DFT results

## elementary step Rh(CH2CHCH2)(CO)2* + * → Rh(CH2CHCH)(CO)2* + H* on Rh(111)
r²SCAN+rVV10//rev-vdW-DF2 results
remark: the same calculation in rev-vdW-DF2 missed its lab check; the slab's lower magnetic state isn't used
intrinsic activation energy of the surface step, from the adsorbed reactant: 0.57 eV
transition-state energy referenced to the vapor-phase reactant: -3.21 eV

## reaction cyclo[CCCHCHCH]* → CCHCHCHC* on Ru/Si-terminated CsCl-type RuSi(110)
rev-vdW-DF2 results
remark: this method missed its lab check
intrinsic activation energy of the surface step, from the adsorbed reactant: 0.85 eV

## reaction CH* → C* + H* on Si-terminated Mo5Si3(110)
r²SCAN+rVV10//rev-vdW-DF2 results
remark: the same calculation in rev-vdW-DF2 missed its lab check
intrinsic activation energy of the surface step, from the adsorbed reactant: 1.59 eV

## CHC(a) → CH(a) + C(a) on the ruthenium (10-15) surface
rev-vdW-DF2 results
remark: this method missed its lab check
intrinsic activation energy of the surface step, from the adsorbed reactant: 1.33 eV

## reaction CN* → C* + N* on Si-terminated TaSi2(10-12)
rev-vdW-DF2 results
remark: this method missed its lab check; the surface itself rearranges
intrinsic activation energy of the surface step, from the adsorbed reactant: 0.87 eV

## formation of CH2CC* and CH3* from CH3C(C)CH2* on the Mo/N-terminated (001) facet of β-phase Mo2N
rev-vdW-DF2 results
remark: this method missed its lab check
intrinsic activation energy of the surface step, from the adsorbed reactant: 0.99 eV

## the reaction AlH2(Cp)* → AlH2* + (Cp)* on Al-terminated Al3Ta(110)
r²SCAN+rVV10//rev-vdW-DF2 results
remark: the same calculation in rev-vdW-DF2 missed its lab check
intrinsic activation energy of the surface step, from the adsorbed reactant: 1.03 eV
transition-state energy referenced to the vapor-phase reactant: -1.71 eV

## SiH2F(ads) → SiH2(ads) + F(ads) on Ti5Si3(0001) with mixed Si/Ti termination
optB88-vdW//rev-vdW-DF2 results
remark: the same calculation in rev-vdW-DF2 missed its lab check; the program warned about an electronic state; the barrier may be too low, as DFT didn't follow the whole path
intrinsic activation energy of the surface step, from the adsorbed reactant: 0.40 eV

## Al(CH3CH(CH2)CH3)2Cl* → Al(CH3CH(CH2)CH3)2* + Cl* on the Al-terminated γ-TiAl(110) surface
r²SCAN+rVV10//rev-vdW-DF2 results
remark: the same calculation in rev-vdW-DF2 missed its lab check; the slab's lower magnetic state isn't used
intrinsic activation energy of the surface step, from the adsorbed reactant: 0.23 eV
transition-state energy referenced to the vapor-phase reactant: -1.44 eV

## reaction Mo((CH3)3CN)2(N(CH3)2)2* → Mo((CH3)3CN)2(CH3NCH2)(N(CH3)2)* + H* on Si-terminated tetragonal MoSi2(112)
rev-vdW-DF2 results
remark: this method missed its lab check; the surface itself rearranges; the barrier may be far too high, as the path may not begin at the reactant's lowest pose
intrinsic activation energy of the surface step, from the adsorbed reactant: 1.36 eV
transition-state energy referenced to the vapor-phase reactant: -1.72 eV

## H-elimination step cyclo[CH2CH2CH2CH2CH2]* → cyclo[CH2CH2CH2CH2CH]* + H* on a NiAl(110) slab with Al/Ni termination
rev-vdW-DF2 results
remark: this method missed its lab check
intrinsic activation energy of the surface step, from the adsorbed reactant: 1.29 eV
transition-state energy referenced to the vapor-phase reactant: 0.90 eV

## the reaction BH2* → BH* + H* on Ir(211)
r²SCAN+rVV10//rev-vdW-DF2 results
remark: the same calculation in rev-vdW-DF2 missed its lab check
intrinsic activation energy of the surface step, from the adsorbed reactant: 0.03 eV

## the reaction Ti(NH2)CpCl2* → TiCp(NH)Cl2* + H* on N/Ti-terminated TiN(100)
RPBE//rev-vdW-DF2 results
remark: further bonds break past the saddle
intrinsic activation energy of the surface step, from the adsorbed reactant: 1.23 eV

## dissociation of adsorbed CNH into adsorbed CN and H on Si/Ti-terminated C54 TiSi2(131) (a < b < c setting)
rev-vdW-DF2 results
remark: this method missed its lab check
intrinsic activation energy of the surface step, from the adsorbed reactant: 1.04 eV

## surface reaction CH2NH2(a) → CH2NH(a) + H(a) on the N termination of ε-TaN(10-11)
RPBE//rev-vdW-DF2 results
intrinsic activation energy of the surface step, from the adsorbed reactant: 1.00 eV

## the reaction SiClN(CH3)2* → N(CH3)2* + SiCl* on Si-terminated MnP-type RhSi(011) (axes b < a < c)
r²SCAN+rVV10//rev-vdW-DF2 results
remark: the same calculation in rev-vdW-DF2 missed its lab check; the top lies below the separated reactants or products
intrinsic activation energy of the surface step, from the adsorbed reactant: 0.64 eV